MoRu8 in I4/mmm by phonons alone in r2SCAN, at 300 K → mean free path of electrons at 300 K 2.6 nm, phonon-limited resistivity at 300 K 25.88 μΩ cm
Ti₃N₂ in #167 by phonons alone in r2SCAN, at 300 K → mean free path of electrons at 300 K 4.9 nm, phonon-limited resistivity at 300 K 44.70 μΩ cm
Ge₅Se₆ in #12 by phonons alone in PBEsol, at 300 K → mean free path of electrons at 300 K 2.6 nm
Y₂Ir₃Al in #166 by the Boltzmann equation for a metal (on r2SCAN's electron-phonon coupling, with PBEsol's spin-orbit correction) → mean free path of electrons at 300 K 4.5 nm, phonon-limited resistivity at 300 K 43.25 μΩ cm, Drude lifetime of the electrons at 300 K in r2SCAN, with any correction for spin-orbit coupling 10.5 fs, ratio of the highest to the lowest resistivity by direction in r2SCAN, with any correction for spin-orbit coupling 3.10, phonon-limited resistivity at 300 K along the best direction in r2SCAN, with any correction for spin-orbit coupling 23.72 μΩ cm
BaPtAs₂ in #63 by phonons alone in PBEsol, at 300 K → mean free path of electrons at 300 K 6.9 nm
YNiIn in #189 by phonons alone in r2SCAN, at 300 K → mean free path of electrons at 300 K 3.8 nm, phonon-limited resistivity at 300 K in r2SCAN, with any correction for spin-orbit coupling 47.06 μΩ cm
HfTa₃C₄ in #221 by phonons alone in PBEsol, at 300 K → mean free path of electrons at 300 K 5.9 nm
VMo₂C₂ in #166 by phonons alone in PBEsol, at 300 K → mean free path of electrons at 300 K 4.0 nm
Y₃Bi₂Te in #71 by phonons alone in r2SCAN, at 300 K → mean free path of electrons at 300 K 10.9 nm
SrNiAl4 in Pmma by phonons alone in PBEsol, at 300 K → mean free path of electrons at 300 K 12.1 nm
Ta2CrB2 in P4/mbm by the Boltzmann equation for a metal (on r2SCAN's electron-phonon coupling, with PBEsol's spin-orbit correction) → mean free path of electrons at 300 K 9.9 nm, phonon-limited resistivity at 300 K 38.78 μΩ cm, resistivity at 300 K of a square wire 8 nm wide in r2SCAN, with any correction for spin-orbit coupling 47.7 μΩ cm, Drude lifetime of the electrons at 300 K in r2SCAN, with any correction for spin-orbit coupling 24.8 fs, ratio of the highest to the lowest resistivity by direction in r2SCAN, with any correction for spin-orbit coupling 1.32, phonon-limited resistivity at 300 K along the best direction in r2SCAN, with any correction for spin-orbit coupling 32.56 μΩ cm
CuAsSe in #31 by phonons alone in PBEsol, at 300 K → mean free path of electrons at 300 K 6.5 nm
LuPdGa₂ in #63 by the Boltzmann equation for a metal (on r2SCAN's electron-phonon coupling, with PBEsol's spin-orbit correction) → mean free path of electrons at 300 K 8.02 nm, phonon-limited resistivity at 300 K in r2SCAN, with any correction for spin-orbit coupling 20.92 μΩ cm, resistivity at 300 K of a square wire 8 nm wide in r2SCAN, with any correction for spin-orbit coupling 34.2 μΩ cm, Drude lifetime of the electrons at 300 K in r2SCAN, with any correction for spin-orbit coupling 10.7 fs, ratio of the highest to the lowest resistivity by direction in r2SCAN, with any correction for spin-orbit coupling 1.19, phonon-limited resistivity at 300 K along the best direction in r2SCAN, with any correction for spin-orbit coupling 19.33 μΩ cm
TaSe in R-3m by phonons alone in PBEsol, at 300 K → mean free path of electrons at 300 K 5.0 nm
RbAu₃Sn₄ in #123 by phonons alone in PBEsol, at 300 K → mean free path of electrons at 300 K 7.0 nm
ZrNbC2 in R-3m by phonons alone in PBEsol, at 300 K → mean free path of electrons at 300 K 6.1 nm
Ru2B3 in P63/mmc by phonons alone in PBEsol, at 300 K → mean free path of electrons at 300 K 30.2 nm
YHfN₂ in #166 by the Boltzmann equation for a metal (on r2SCAN's electron-phonon coupling, with PBEsol's spin-orbit correction) → mean free path of electrons at 300 K 9.8 nm, phonon-limited resistivity at 300 K 12.51 μΩ cm, resistivity at 300 K of a square wire 8 nm wide in r2SCAN, with any correction for spin-orbit coupling 26.6 μΩ cm, Drude lifetime of the electrons at 300 K in r2SCAN, with any correction for spin-orbit coupling 9.5 fs, ratio of the highest to the lowest resistivity by direction in r2SCAN, with any correction for spin-orbit coupling 1.14, phonon-limited resistivity at 300 K along the best direction in r2SCAN, with any correction for spin-orbit coupling 11.50 μΩ cm
Nd₃Cu₄Sn₂Ge₂ in #71 by phonons alone in PBEsol, at 300 K → mean free path of electrons at 300 K 15.5 nm
Pd₅Ag₄ in #139 by phonons alone in r2SCAN, at 300 K → mean free path of electrons at 300 K 32.9 nm, phonon-limited resistivity at 300 K 3.86 μΩ cm
ZrNbTc in I4mm by phonons alone in PBEsol, at 300 K → mean free path of electrons at 300 K 10.0 nm
Zr₄Cu₃ in #139 by phonons alone in r2SCAN, at 300 K → mean free path of electrons at 300 K 4.1 nm, phonon-limited resistivity at 300 K 40.18 μΩ cm
TiNb₄Mo₃ in #47 by phonons alone in PBEsol, at 300 K → mean free path of electrons at 300 K 5.2 nm
LuPtAl in Pnma by the Boltzmann equation for a metal (on r2SCAN's electron-phonon coupling, with PBEsol's spin-orbit correction) → mean free path of electrons at 300 K 7.34 nm, phonon-limited resistivity at 300 K in r2SCAN, with any correction for spin-orbit coupling 31.54 μΩ cm, resistivity at 300 K of a square wire 8 nm wide in r2SCAN, with any correction for spin-orbit coupling 41.3 μΩ cm, Drude lifetime of the electrons at 300 K in r2SCAN, with any correction for spin-orbit coupling 12.6 fs, ratio of the highest to the lowest resistivity by direction in r2SCAN, with any correction for spin-orbit coupling 2.42, phonon-limited resistivity at 300 K along the best direction in r2SCAN, with any correction for spin-orbit coupling 25.16 μΩ cm